Calculated properties

r2SCAN+rVV10 run on zincblende mercuric selenide [F4̄3m, no. 216] finished: bandwidth of hyperbolic dispersion = 0.00 eV, CIELAB chroma = 6, L* = 65, a* = -5, b* = 3, solar absorptance of a flat surface = 69 %
DFT-r2SCAN run on In1 Ta3 [Pm3̄n, no. 223] finished: bandwidth of hyperbolic dispersion = 0.00 eV, CIELAB chroma = 6, L* = 81, a* = -3, b* = 5, smallest principal plasma frequency ħω_p = 4.52 eV
DFT-r2SCAN run on Fe5 Pt4 [I4/mmm, no. 139] finished: bandwidth of hyperbolic dispersion = 0.00 eV, CIELAB chroma = 1, L* = 82, a* = 1, b* = -1, smallest principal plasma frequency ħω_p = 5.41 eV
r2SCAN+rVV10 run on Ni1 Te2 V1 [Pmna, no. 53] finished: bandwidth of hyperbolic dispersion = 0.00 eV, CIELAB chroma = 3, L* = 72, a* = -3, b* = 2, solar absorptance of a flat surface = 55 %
DFT-r2SCAN run on kappa-phase Zr₉Mo₄Co finished: bandwidth of hyperbolic dispersion = 0.00 eV, CIELAB chroma = 2, L* = 81.7, a* = 0.00, b* = 2, smallest principal plasma frequency ħω_p = 1.93 eV
DFT-r2SCAN run on D03 Fe₃Ga finished: bandwidth of hyperbolic dispersion = 0.00 eV, CIELAB chroma = 6, L* = 79.7, a* = -1, b* = 6, smallest principal plasma frequency ħω_p = 6.48 eV
DFT-r2SCAN run on Co1 Fe7 [Im3̄m, no. 229] finished: bandwidth of hyperbolic dispersion = 0.00 eV, CIELAB chroma = 1, L* = 77, a* = 1, b* = 0.0, smallest principal plasma frequency ħω_p = 6.22 eV
r2SCAN+rVV10 run on Hf1 Nb1 Sn1 [I4/mmm, no. 139] finished: bandwidth of hyperbolic dispersion = 0.00 eV, CIELAB chroma = 4, L* = 78, a* = -1, b* = 4, smallest principal plasma frequency ħω_p = 3.61 eV